First-principles data

Mn3PtO8 (space group R-3m), at 600 K; r2SCAN+U+rVV10; intragrain lattice thermal conductivity along a for a grain size of 100 nm 22 W m⁻¹ K⁻¹; lattice thermal conductivity along the b axis within a single 100 nm grain 22 W m⁻¹ K⁻¹; grain-interior phonon thermal conductivity parallel to c at 100 nm grain size 1.5 W m⁻¹ K⁻¹
Ba5SrS6 (space group No. 12), at 600 K; r2SCAN+rVV10; intragrain lattice thermal conductivity along a for a grain size of 100 nm 1.6 W m⁻¹ K⁻¹; lattice thermal conductivity along the b axis within a single 100 nm grain 1.5 W m⁻¹ K⁻¹; grain-interior phonon thermal conductivity parallel to c at 100 nm grain size 1.6 W m⁻¹ K⁻¹